w-aluminium nitride, C-Y pair (C_N–Y_Al), most stable geometry for each charge state by DFT (r2SCAN) (remark: not checked against measurements) → relaxation volume in charge state +3 with the Fermi level at the valence band maximum 19.1 Å3, defect relaxation volume in charge state +3 at E_F = E_CBM 39.4 Å3, dE_f/dε_∥ ((001) biaxial strain, tension positive, charge state +3, E_F = E_VBM) -222 meV/%, strain sensitivity of the defect formation energy under [100] uniaxial tensile stress, signed minimum over orientations (q = +3, Fermi level at VBM) -113 meV/%, formation energy change per unit tensile strain under [100] uniaxial stress, highest value over orientations, q = +3, E_F at the valence band maximum -41 meV/%
bare Ru(0001) surface, one impact of a neutral 15 eV Ar atom, perpendicular impact, aimed 0.77 Å laterally from a surface Ru atom at the very top and 1.30 Å from a deeper Ru atom 2.0 Å beneath the top, 0 K slab by r²SCAN molecular dynamics (remark: one trajectory, not a mean) → outgoing kinetic energy of the scattered argon projectile 7.07 eV, percentage of initial kinetic energy retained by the reflected argon 47.1 %, exit angle of the scattered Ar from the surface normal 38 deg, scattering angle of reflected Ar relative to the incident direction 142 deg
c-Ge (Fd-3m) containing 1.4×10²¹ Zn atoms per cm³ on lattice sites (3.12 at.%), periodic dopants in charge state q = 0, undoped lattice parameters from r2SCAN, w/o SOC, CB edge taken as E_c(L) by DFT (r2SCAN) (remark: not checked against measurements) → conduction band edge shift ΔE_c on doping (lowest split level) 0.109 eV, lowest-sublevel spectral weight of the split conduction band minimum (CBM) 73 %, energy shift on doping of the second-lowest component of the split conduction band minimum 0.437 eV, spectral weight of the second-lowest level formed by splitting of the conduction band edge E_c 19 %
Zn substituting for S in free-standing monolayer 2H-MoS2 by hybrid DFT (HSE06) (remark: not checked against measurements) → neutral-defect formation energy vs. hcp Zn and α-S 3.30 eV
Al(C5H5)Cl2* → AlCl2* + C5H5* over Al/Ru-terminated RuAl(110) by rev-vdW-DF2 (remark: this method puts whole depositions too far uphill; an adsorbate's ring lies on the surface, and has nearly left its metal) → energy change of the surface reaction, each species adsorbed on its own 0.15 eV
amorphous indium gallium oxide with an atomic In:Ga ratio of 3:1, In atom (neighbours O at 2.07, 2.11, 2.12 and 2.14 Å; H at 1.88 Å; nearest metal Ga at 3.04 Å; 1.88 Å from the defect) at an O vacancy holding one H (charge +1; as H on metal; the missing O was bonded to 4 In; nearest metals In at 2.0 Å, In at 2.2 Å, In at 2.4 Å, In at 2.6 Å and In at 3.3 Å) by r²SCAN ΔSCF (remark: not checked against measurements; a learned potential made the glass; without the cell's charged background, about 0.2 eV higher per unit of positive charge) → In 3d chemical shift in binding energy, referenced to the average of all In sites in the defect-free film 0.08 eV
ordered Mg0.5Zn0.5Se (space group P-4m2, #115), substitutional Sb impurity at the Se site, ordered alloy by hybrid DFT (HSE06) (remark: the host's gap may be too narrow; not checked against measurements) → (+1/0) level relative to the valence band maximum 0.75 eV, (+1/0) level's depth below the conduction band minimum 2.20 eV, (0/-1) level relative to the valence band maximum 1.58 eV, (0/-1) level's depth below the conduction band minimum 1.36 eV
antipolar Pbca phase of Hf0.5Zr0.5O2 with Na substituted on 6.25% of the cation sites and 4.69% of the O sites vacant for charge compensation, cell and ions relaxed to zero stress, single Hf15Zr15Na2O61 SQS cell by HSE06 on r²SCAN+rVV10 geometries (remark: not checked against measurements) → highest occupied level relative to that of the polar Pca2_1 phase, aligned at the anions -0.25 eV, ΔE_CBM vs polar Pca21 phase (anion alignment) -0.18 eV
β-gallium sesquioxide (space group C2/m, #12), Si-Zn pair (Si_Ga–Zn_Ga), charge 0, at a 4-fold site of Ga, C1 symmetry, atom: the defect's Si, with 4 O as neighbours by DFT (r2SCAN) → Einstein wavenumber ν̃_E in the stiffest direction with the remaining atoms held fixed 672 1/cm, Einstein wavenumber along the intermediate principal axis (all other atoms fixed) 627 1/cm, ν̃_E (softest axis, all other atoms fixed) 600 1/cm
amorphous In-Ga-Zn oxide (In:Ga:Zn = 5:1:3), Zn atom (neighbours O at 2.08, 2.09, 2.13, 2.27 and 2.33 Å; H at 1.73 Å; nearest metal In at 2.88 Å; 1.73 Å from the defect) at two interstitial H from a split H2 (charge 0; as one H on metal and a hydroxyl; the metals nearest to either H are Zn at 1.7 Å, Zn at 2.0 Å, In at 2.5 Å, In at 2.6 Å and In at 2.6 Å) by r²SCAN ΔSCF (remark: not checked against measurements; a learned potential made the glass) → Zn 2p chemical shift in binding energy, referenced to the average of all Zn sites in the defect-free film -0.12 eV
bare hexagonal La2O3(0001), etch step CH2F2(g) → CH2F (on 1 La and 1 O) + F (on 3 La), with the surface's La-O formed (CH2F2 breaking its C-F bond), supercell cross-section 1.20 nm² by RPBE//r²SCAN+rVV10 (remark: not checked against measurements) → initial-state adsorption energy E_ad (negative for binding) 0.12 eV, relative energy of the product (separated reactants = 0) -1.05 eV
anatase TiO2 (I41/amd) containing 1.8×10²¹ cm⁻³ substitutional Ta on Ti sites (6.25% site fraction), periodically repeated neutral dopants, lattice constants fixed at the undoped r2SCAN values, no SOC by HSE06 on r²SCAN geometries (remark: not checked against measurements) → doping-induced valence band edge shift (aligned at the host cores) -0.134 eV, band-unfolding weight of the VBM state 99 %, atom-projected weight of Ta at the valence band edge E_V 0.2 %, host-core-aligned shift of the conduction band minimum (CBM) with doping -0.141 eV, conduction-band-edge spectral weight after doping 99 %, fraction of the conduction band edge state on tantalum 3.9 %